First-principles data

hybrid DFT (HSE06) gives wurtzite AlN with Ca on 12.5% of the cation sites and Zr on 12.5% of the cation sites (stress-free, one quasi-random Al36Ca6Zr6N48 cell, single domain) (remark: not checked against measurements) a piezoelectric modulus e<sub>33</sub> of 1.99 C m⁻², a piezoelectric modulus e<sub>31</sub> of -0.66 C m⁻², a piezoelectric modulus e<sub>15</sub> of -0.28 C m⁻² and an e31,f piezoelectric coefficient of a substrate-clamped film of -1.64 C m⁻².